HSE gives HfFeIrGa (110) (space group F-43m, #216) (t_film = 6.5 Å) a calculated band gap of 0.00 eV. HISS gives Y5NiAu4 (110) (space group P4/mmm, #123) (t_film = 7.5 Å) a calculated band gap of 0.00 eV. DFT-LDA predicts that the (10-10) surface of LiInSe2 (space group R-3m) (9.0 Å film) has a calculated band gap of 0.00 eV. Measurements on bulk LiInSe2 (orthorhombic, Pna21) find a band gap of 2.86 eV (direct). vdW-DF3-opt1 gives Y8IrZn2 (space group C2/m, #12) a calculated band gap of 0.00 eV. r2SCAN+SOC predicts that Sc4Si2TeSe (space group P2/m) has a calculated band gap of 0.00 eV. HSE12s gives Ba2In3Bi2 (space group C2/m, #12) a calculated band gap of 0.00 eV. HISS predicts that CoNiSi (001) (space group Pnma, #62) (t_film = 10.5 Å) has a calculated band gap of 0.00 eV. HSE gives Y5Bi4S (001) (space group I4/m, #87) (t_film = 9.2 Å) a calculated band gap of 0.00 eV. DFT-LDA predicts that the (100) surface of YInGaN3 (space group P21) (10.6 Å film) has a calculated band gap of 1.24 eV. HSE gives a (110) thin film of CaP3 (calcium triphosphide) (~11 Å thick) a calculated band gap of 0.00 eV. DFT-LDA predicts that Hf8FeCoZn2 (space group I4/mmm, #139) has a calculated band gap of 0.00 eV. HSE predicts that Sn2Pb2GeSTe4 (space group Imm2, #44) has a calculated band gap of 0.87 eV.